First-principles data

## GaLiF₄ in P-43m
GGA-PBE results
lowest zone-center optical phonon frequency (negative if imaginary): 127.4 cm-1